With DFT (r2SCAN), we obtain for AgSn (No. 166) a crystal density of 8.603 g/cc, an average nearest-neighbour interatomic distance of 2.956 Å, a lattice parameter a of 3.367 Å, a c-axis length of 13.36 Å and a minimum nearest-neighbour distance for Sn of 2.956 Å. Calculations on Ta3NiSi4 (Pm) with DFT-PBEsol yield a crystal density of 10.29 g/cc, an average nearest-neighbour interatomic distance of 2.402 Å, a lattice parameter a of 4.895 Å, a unit-cell parameter b of 3.743 Å, a c-axis length of 6.383 Å and a lattice angle β of the conventional cell of 100.1 degrees. Calculations on RbK5I6 (No. 12) with DFT-PBEsol yield a crystal density of 3.300 g/cc, an average nearest-neighbour interatomic distance of 3.486 Å, a lattice parameter a of 8.629 Å, a unit-cell parameter b of 14.95 Å, a c-axis length of 8.628 Å and a lattice angle β of the conventional cell of 109.5 degrees. With DFT-PBEsol, we obtain for PbZrO3 (P4mm) a crystal density of 7.977 g/cc, an average nearest-neighbour interatomic distance of 2.134 Å, a lattice parameter a of 4.117 Å, a c-axis length of 4.254 Å and an average nearest-neighbor distance at the 5-coordinate Zr site of 2.063 Å. Experimentally, PbZrO3 (Pbam) has a density of 8.3 g/cm³. With DFT-PBE, we obtain for Ir4SiGe3 (I4mm) a crystal density of 13.88 g/cc, an average nearest-neighbour interatomic distance of 2.516 Å, a lattice parameter a of 4.787 Å, a c-axis length of 10.60 Å and an average Ir-site bond length (first coordination sphere) of 2.740 Å. Calculations on SnTiSe2Te2 (No. 156) with rev-vdW-DF2 yield a crystal density of 5.961 g/cc, an average nearest-neighbour interatomic distance of 2.772 Å, a lattice parameter a of 3.657 Å, a c-axis length of 13.94 Å and an average nearest-neighbor distance at the 6-coordinate Sn site of 2.978 Å. With DFT (r2SCAN), we obtain for MoSi2 (molybdenum disilicide) (No. 225) a crystal density of 5.099 g/cc, an average nearest-neighbour interatomic distance of 2.525 Å, a lattice parameter a of 5.830 Å and a minimum nearest-neighbour distance for Mo of 2.525 Å. Experiment gives MoSi2 (I4/mmm) a density of 6.3 g/cm³ (theoretical (full) density). With DFT-PBEsol, we obtain for moissanite-6H (silicon carbide) (P63mc before relaxation) a crystal density of 3.216 g/cc, an average nearest-neighbour interatomic distance of 1.886 Å, a lattice parameter a of 3.081 Å, a c-axis length of 15.12 Å and a minimum nearest-neighbour distance for Si of 1.885 Å. In experiments on SiC (P63mc), the density is 3.2 g/cm³ (α (6H)) and a = 3.073, c = 15.07 Å (α, hexagonal).